(010) Ba2 Bi2 In2 P1 surface in C2/m, #12, film 4.3 angstroms in thickness by PET-OMAD-S (machine-learned potential) -> specific surface energy 0.50 J/m²
BiSb3S2Se2Te2 in Cm by r2SCAN+D3(BJ) -> mean interatomic distance between antimony and its 6 nearest neighbouring atoms 2.900 Å, mean interatomic distance between bismuth and its 6 nearest neighbouring atoms 2.930 Å
SrIrGe2 in C2/c by HISS -> N(E) within ~0.4 eV of EF 0.356 states/eV per atom
C2 Mn4 Pt1 V1 in Immm, #71 by r2SCAN -> bulk modulus K 312 GPa
WMo8 in I4/mmm, neutral W-on-Mo antisite (next to 8 Mo), 27-atom cell by r2SCAN+SOC -> N(E) within ~0.4 eV of EF 0.569 states/eV per atom
Ca2 Pd1 Pt8 Sr1 in C2/m, #12, neutral platinum antisite on the calcium site, supercell size: 36 atoms, reference: pure elements by HSE06 (remark: doubtful: it includes the strain energy of another functional's geometry) -> energy of formation 3.38 eV
ordered Ga0.6Al0.4As in Cm, #8 by r2SCANh -> calculated width of the largest electronic gap close to EF 2.010 eV, calculated E_LUMO − E_HOMO 2.010 eV [experiment: Ga0.6Al0.4As (alloy, F-43m): band gap = 1.92 eV (film, 296 K, band-edge photoluminescence peak energy, composition by AES)]
ordered Y3Mg0.5Zn1.5Ga in Cm, #8 by SevenNet-l3i5 (machine-learned potential) -> ΔHf -0.43 eV per atom
Y2RuNi3Si4 in P-4m2 by PBEsol -> N(E) within ~0.4 eV of EF 0.403 states/eV per atom
(110) ordered Sn0.2Ge0.8 surface in I4_1/a, #88, H-terminated 9.8 Å slab by PBEsol -> calculated minimum direct band gap 1.183 eV
(010) Mg2 O3 Zn1 surface in Ama2, #40, film 7.9 angstroms in thickness by r2SCAN -> ionization energy 5.98 eV
ordered Sc0.5In0.25Ga0.25N in Pmmm, #47, neutral vacant scandium site, supercell size: 32 atoms, reference: pure elements by PBEsol (remark: doubtful) -> energy of formation 9.29 eV